compound	system	theory	remark	result
OH-terminated α-cristobalite SiO2(101) bearing 4.9 single Si–OH groups per square nanometer	Cl atom (in Cl5Si2; bonded to Si; one of 5 alike) of the adsorbed product of the step O-H* + Si2Cl6 → O-Si(SiCl3)Cl2* + HCl (SiCl3 = trichlorosilyl), coverage = 0.61/nm2	r2SCAN ΔSCF on r2SCAN+rVV10 geometries	not checked against measurements; the product may have lower forms	Cl 2p3/2 BE shift (reference: Cl attached to Si in Si2Cl6 vapor) -0.42 eV; Cl 2p3/2 BE shift, initial-state part (reference: Cl bonded to Si in gas-phase Si2Cl6) 0.14 eV; Cl 2p3/2 core-level shift minus its initial-state part, relative to Cl bonded to Si in gas-phase Si2Cl6 -0.56 eV
low-density amorphous structure of InGaZnO4 at 5.53 grams per cubic centimetre	H atom (neighbours In at 2.11 Å (which has 5 O); nearest O at 1.98 and 2.65 Å) at interstitial H (charge 0; as H on metal; nearest metals In at 2.1 Å, In at 2.7 Å, In at 2.8 Å, Zn at 3.0 Å and In at 3.4 Å)	DFT-r2SCAN	a learned potential made the glass; this form is never the stable one in HSE06	A_iso(¹H) 985 MHz; ¹H A-tensor principal value (smallest by absolute value) 981 MHz; intermediate-magnitude principal value of the ¹H hyperfine tensor 985 MHz; principal value of A(¹H) with the largest magnitude 990 MHz